First-principles data

## ScNi5Al7 [Imm2]
GGA-PBE results
lattice parameter a: 4.961 Å
cell length b: 8.552 Å
lattice parameter c: 8.380 Å

## In3Al2GaP3As3 [Cm], -1% axial strain in the [001] direction
GLLB-SC results
average electron effective mass: 0.11 m_e